Simulation summary

According to r²SCAN, interstitial H in amorphous In-Zn oxide (In:Zn = 1:1) (charge +1, as a hydroxyl whose O is bonded to Zn at 2.02 Å, In at 2.21 Å, Zn at 2.27 Å, with the next O 1.66 Å from H) (remark: a learned potential made the glass; this method's wavenumbers just missed their lab check) has a harmonic O-H stretch wavenumber of 3174 cm-1, a O-H bond length of 0.990 Å and a Bader charge of H of 0.59 e.
According to r²SCAN, H interstitial in amorphous In-Ga-Zn-O (In:Ga:Zn = 1:4:1) (+1 charge state, Zn–OH–In hydroxyl, d(Zn–O) = 1.91 Å, d(In–O) = 2.18 Å, d(H···O) = 1.98 Å to the next O) (remark: a learned potential made the glass; this method's wavenumbers just missed their lab check) has a harmonic O-H stretch wavenumber of 3588 cm-1, a O-H bond length of 0.973 Å and a Bader charge of H of 0.59 e.
At the r²SCAN level, hydrogen interstitial (H_i) in low-density amorphous InGaZnO4, density 5.53 g/cc (charge -1 (hydroxyl), O–Zn bond length 2.06 Å, O–In 2.14 and 2.25 Å, H to next O 1.55 Å) (remark: a learned potential made the glass; this method's wavenumbers just missed their lab check) shows a harmonic O-H stretch wavenumber of 2697 cm-1, a O-H bond length of 1.017 Å and a Bader charge of H of 0.63 e.
According to r²SCAN, H interstitial in amorphous In-Ga-Zn-O (In:Ga:Zn = 1:2:1) (-1 charge state, Ga–OH–In hydroxyl, d(Ga–O) = 1.93 Å, d(In–O) = 2.33 Å, d(H···O) = 1.82 Å to the next O) (remark: a learned potential made the glass; this method's wavenumbers just missed their lab check) has a harmonic O-H stretch wavenumber of 3485 cm-1, a O-H bond length of 0.975 Å and a Bader charge of H of 0.60 e.
According to r²SCAN, H interstitial in amorphous In-Ga-Zn-O (In:Ga:Zn = 2:1:3) (net charge +1, hydroxide with Ga–O = 2.00 Å, Zn–O = 2.04 Å, In–O = 2.35 Å, shortest noncovalent H···O distance 1.99 Å) (remark: a learned potential made the glass; this method's wavenumbers just missed their lab check) has a harmonic O-H stretch wavenumber of 3576 cm-1, a O-H bond length of 0.974 Å and a Bader charge of H of 0.58 e.
At the r²SCAN level, H_i defect in amorphous Ga-Zn oxide, cation ratio Ga:Zn = 1:1 (-1 charge state, Ga–OH–Zn hydroxyl, d(Ga–O) = 1.83 Å, d(Zn–O) = 1.95 Å, d(H···O) = 1.59 Å to the next O) (remark: a learned potential made the glass; this method's wavenumbers just missed their lab check) shows a harmonic O-H stretch wavenumber of 3059 cm-1, a O-H bond length of 0.996 Å and a Bader charge of H of 0.64 e.
At the r²SCAN level, H interstitial in amorphous In-Ga-Zn-O (In:Ga:Zn = 3:1:1) (q = +1, hydroxyl site: O coordinated by In (2.11 Å), In (2.16 Å), next O 1.86 Å away from H) (remark: a learned potential made the glass; this method's wavenumbers just missed their lab check) shows a harmonic O-H stretch wavenumber of 3292 cm-1, a O-H bond length of 0.987 Å and a Bader charge of H of 0.62 e.
According to r²SCAN, H interstitial in amorphous In-Ga-Zn-O (In:Ga:Zn = 2:1:2) (charge -1 (hydroxyl), O–Zn bond length 2.10 Å, O–In 2.19 and 2.19 Å, H to next O 1.67 Å) (remark: a learned potential made the glass; this method's wavenumbers just missed their lab check) has a harmonic O-H stretch wavenumber of 3081 cm-1, a O-H bond length of 0.995 Å and a Bader charge of H of 0.61 e.